Calculated properties

We ran LAK on tetragonal intermetallic CsMg4Bi3 (space group P4/mmm, #123) and found that its hole conductivity effective mass (directional harmonic mean) is 0.214 m_e.
When Al2PSb (space group I-42d) (-2.4% uniaxial strain along [100]) is calculated with DFT (PBEsol), the hole conductivity effective mass (directional harmonic mean) is 0.288 m_e, the energy relative to the unstrained structure is 2.873 meV/atom and the uniaxial normal stress (compression negative) is -1.504 GPa.
When orthorhombic Bi2GeO5 (space group Cmc2_1, #36) (uniaxial strain ∥ [010]: -2.4%) is calculated with DFT (PBEsol), the hole conductivity effective mass (directional harmonic mean) is 1.456 m_e, the energy relative to the unstrained structure is 2.715 meV/atom and the uniaxial normal stress (compression negative) is -2.426 GPa.
When trigonal BePb5S4Te2 (space group P3m1, #156) is calculated with DFT (PBEsol), the hole conductivity effective mass (directional harmonic mean) is 1.161 m_e.
When tetragonal hafnium titanate (HfTiO4) (space group P-42_1m, #113) ((001) biaxial strain, ε = +0.5%) is calculated with r2SCAN meta-GGA, the hole conductivity effective mass (directional harmonic mean) is 2.327 m_e.
We ran r2SCAN+D3(BJ) on triclinic C18H14O2Se2 (space group P-1, #2) (cell parameters taken from C18H14O2S2) and found that its hole conductivity effective mass (directional harmonic mean) is 1.411 m_e.
When cubic C4H12Br4FeP (space group F-43m, #216) (P = 1.5 GPa) is calculated with HISS, the hole conductivity effective mass (directional harmonic mean) is 0.870 m_e and the maximum local spin moment is 4.052 Bohr magnetons.
We ran DFT-LDA on As2O3 (space group R3m) (-2% uniaxial strain along [1-100]) (remark: doubtful: it relaxed to a cell whose proportions differ from the given one's by over 8%) and found that its hole conductivity effective mass (directional harmonic mean) is 0.658 m_e, its energy relative to the unstrained structure is 2.645 meV/atom and its uniaxial normal stress (compression negative) is -2.562 GPa.
When trigonal BeMg7S6Se2 (space group P3m1, #156) is calculated with HLE16, the hole conductivity effective mass (directional harmonic mean) is 0.945 m_e.
We ran OFR2 on tetragonal CFN (space group P4/nmm, #129) (remark: doubtful) and found that its hole conductivity effective mass (directional harmonic mean) is 2.826 m_e.
When tetragonal Al4PBiSb2 (space group I-42m, #121) is calculated with TASK, the hole conductivity effective mass (directional harmonic mean) is 0.232 m_e.
When orthorhombic lithium tantalum niobium oxide (Li2TaNbO6) (space group Imm2, #44) is calculated with DFT (PBEsol), the hole conductivity effective mass (directional harmonic mean) is 1.646 m_e.